Calculated properties

According to r2SCAN0, Cu₂HgSnS₂Se₂ (Fmm2) has a calculated bandgap of 1.42 eV.
According to rev-vdW-DF2, NaZnI₃ (C2/m) has a calculated bandgap of 2.22 eV.